Computed values

Q: What does r2SCAN meta-GGA give for the N interstitial solute at the 70° (10 -6 -4 1)/(8 -6 -2 -9) asymmetric GB in hcp-Ru (site ranked 2 of 130 from the most stable by a learned potential, 0.99 solute atoms per nm²) (remark: not checked against measurements)?
A: The segregation energy, E_seg = E(segregated) − E(most stable site in bulk Ru) is -1.92 eV.